DFT results

Y2HfS5 [No. 62]; r2SCAN meta-GGA; wavenumber of the most intense infrared band 212 cm⁻¹; I_IR of the strongest band 1078 km/mol; summed IR intensity ΣI_IR 4255 km/mol; highest polar LO phonon frequency 367 cm⁻¹
MnPd2O6 [No. 162]; r²SCAN+rVV10 and HSE06; wavenumber of the most intense infrared band 503 cm⁻¹; I_IR of the strongest band 4755 km/mol; summed IR intensity ΣI_IR 7210 km/mol; highest polar LO phonon frequency 660 cm⁻¹
Ba3Ho4O9 [No. 155]; r2SCAN meta-GGA; wavenumber of the most intense infrared band 244 cm⁻¹; I_IR of the strongest band 3249 km/mol; summed IR intensity ΣI_IR 12501 km/mol; highest polar LO phonon frequency 679 cm⁻¹
Gd2O2Se [No. 164]; r²SCAN and HSE06; wavenumber of the most intense infrared band 331 cm⁻¹; I_IR of the strongest band 2048 km/mol; summed IR intensity ΣI_IR 3656 km/mol; highest polar LO phonon frequency 551 cm⁻¹
VO2 [No. 12]; r²SCAN+U and HSE06; wavenumber of the most intense infrared band 547 cm⁻¹; I_IR of the strongest band 2002 km/mol; summed IR intensity ΣI_IR 4735 km/mol; highest polar LO phonon frequency 923 cm⁻¹
Ho2Zn(SO4)2(TeO3)2 [No. 2]; r2SCAN meta-GGA; wavenumber of the most intense infrared band 1165 cm⁻¹; I_IR of the strongest band 2310 km/mol; summed IR intensity ΣI_IR 14240 km/mol; highest polar LO phonon frequency 1229 cm⁻¹
BiAsTe3 [No. 11]; r²SCAN+rVV10 and r²SCAN; wavenumber of the most intense infrared band 53 cm⁻¹; I_IR of the strongest band 1156 km/mol; summed IR intensity ΣI_IR 3241 km/mol; highest polar LO phonon frequency 196 cm⁻¹
CaBiGaB2O7 [No. 35]; r2SCAN meta-GGA; wavenumber of the most intense infrared band 1093 cm⁻¹; I_IR of the strongest band 1419 km/mol; summed IR intensity ΣI_IR 11487 km/mol; highest polar LO phonon frequency 1213 cm⁻¹
In3MoO7 [No. 4]; r²SCAN+U and HSE06; wavenumber of the most intense infrared band 668 cm⁻¹; I_IR of the strongest band 1111 km/mol; summed IR intensity ΣI_IR 11800 km/mol; highest polar LO phonon frequency 907 cm⁻¹
CaInF5 [No. 15]; r2SCAN meta-GGA; wavenumber of the most intense infrared band 530 cm⁻¹; I_IR of the strongest band 453 km/mol; summed IR intensity ΣI_IR 1756 km/mol; highest polar LO phonon frequency 627 cm⁻¹
C12H18Mn3N4O18 [No. 2]; r²SCAN+U+rVV10 and HSE06; wavenumber of the most intense infrared band 1536 cm⁻¹; I_IR of the strongest band 5846 km/mol; summed IR intensity ΣI_IR 45050 km/mol; highest polar LO phonon frequency 3581 cm⁻¹
K3Pb2Cl8 [No. 2]; r²SCAN+rVV10 and HSE06; wavenumber of the most intense infrared band 79 cm⁻¹; I_IR of the strongest band 431 km/mol; summed IR intensity ΣI_IR 1663 km/mol; highest polar LO phonon frequency 220 cm⁻¹